Relaxed structures from a DFT study of cleavage through a sheet of C on N sites in the (100) plane of TiN (Fm-3m); 2.79 C per nm² or 1 per 4 primitive cells of the plane, neutral cell, cut between atomic planes 2.12 Å apart, with Ti and N outermost on both sides

They can include metastable forms, forms that only their symmetry keeps from distorting, and reference structures, such as a clean host or a free molecule. Many lattices were held, and may come from another functional. Learned potentials proposed many of the starting structures, and made any amorphous part.

A slab (1 C, 23 N and 24 Ti atoms), relaxed in r2SCAN with the first 16 atoms held:
48
Lattice="5.9841 0 0 0 5.9841 0 0 0 23.1" pbc="T T F"
Ti 0.001 -0.001 10.481
Ti 2.993 -0.001 10.481
N 1.497 1.496 10.481
N 4.489 1.496 10.481
Ti 0.001 2.992 10.481
Ti 2.993 2.992 10.481
N 1.497 4.488 10.481
N 4.489 4.488 10.481
N 0.001 -0.001 12.597
N 2.993 -0.001 12.597
Ti 1.497 1.496 12.597
Ti 4.489 1.496 12.597
N 0.001 2.992 12.597
N 2.993 2.992 12.597
Ti 1.497 4.488 12.597
Ti 4.489 4.488 12.597
N 1.497 1.496 6.205
N 4.489 1.496 6.205
N 1.497 4.488 6.205
N 4.489 4.488 6.205
Ti 0.001 -0.001 6.375
Ti 2.993 -0.001 6.375
Ti 0.001 2.992 6.376
Ti 2.993 2.992 6.375
N 0.001 -0.001 8.359
N 2.993 -0.001 8.36
Ti 1.497 1.495 8.384
Ti 4.489 1.495 8.384
N 0.001 2.992 8.361
N 2.993 2.992 8.359
Ti 1.497 4.488 8.384
Ti 4.489 4.488 8.384
Ti 0.001 -0.001 14.688
Ti 2.993 -0.001 14.689
N 1.498 1.495 14.728
N 4.488 1.495 14.728
Ti 0.001 2.992 14.697
Ti 2.993 2.992 14.688
N 1.498 4.489 14.728
N 4.488 4.489 14.728
Ti 1.492 1.501 16.718
Ti 4.494 1.501 16.718
Ti 1.492 4.482 16.718
Ti 4.494 4.482 16.718
N 0.001 -0.001 16.841
N 2.993 2.992 16.841
N 2.993 -0.001 16.875
C 0.001 2.992 16.925

A periodic cell of the crystal with a sheet of the guest (Ti24CN23), relaxed in r2SCAN:
{"group": "P4/mmm", "cell": {"a": 5.984, "c": 12.749}, "sites": [["C", "1b", 0, 0, 0.5], ["N", "1d", 0.5, 0.5, 0.5], ["N", "2e", 0, 0.5, 0.5], ["N", "2g", 0, 0, 0.1664], ["N", "2h", 0.5, 0.5, 0.167], ["N", "4i", 0, 0.5, 0.1664], ["N", "4j", 0.2498, 0.2498, 0], ["N", "8r", 0.2506, 0.2506, 0.3329], ["Ti", "1a", 0, 0, 0], ["Ti", "1c", 0.5, 0.5, 0], ["Ti", "2f", 0, 0.5, 0], ["Ti", "2g", 0, 0, 0.3352], ["Ti", "2h", 0.5, 0.5, 0.3338], ["Ti", "4i", 0, 0.5, 0.3325], ["Ti", "4k", 0.2476, 0.2476, 0.5], ["Ti", "8r", 0.25, 0.25, 0.1663]]}
